{"compound": "low-cristobalite SiO2 (101) facet carrying trimethylsilyloxy groups at 2.4/nm² and OH at 2.4/nm²", "system": "C atom (bonded to 2 H, C and Al; C-C 1.53 Å, C-Al 1.97 Å; one of 2 alike) of intact adsorbed AlEt3, coverage = 0.61/nm2", "method": "r2SCAN ΔSCF on r2SCAN+rVV10 geometries", "remark": "its lab check passed, but had no case like this; one of several forms of this termination", "EB(C 1s) (adsorbate-free surface E_vac = 0, calibrated to one experimental line) [eV]": 287.52}
{"compound": "Ru(0001) (clean surface)", "system": "C atom (in C14H17Ru; bonded to 3 C and Ru; C-C 1.44 to 1.50 Å, C-Ru 2.18 Å) of the adsorbed product of the step Ru(EtCp)2 → C14H17Ru* + H* (Ru(EtCp)2 dissociates at a C-H bond of an ethyl's CH3), coverage = 0.99/nm2", "method": "RPBE ΔSCF on r2SCAN+rVV10 geometries", "remark": "its lab check passed, but had no case like this; the product may have lower forms", "C 1s XPS peak position on a Fermi-referenced binding-energy scale calibrated with one measured line [eV]": 285.30}